Within RPBE on r²SCAN+rVV10 geometries, Mo single atom + 2 V_S (adjacent, both top layer) in free-standing 1H-WS2 monolayer (remark: not checked against measurements; assumes that the spin changes freely) is found to have an energy barrier for penetration through the sheet from above, measured from the landing site of 4.39 eV and an activation energy for passing through the sheet from below, starting from the landing site of 1.79 eV.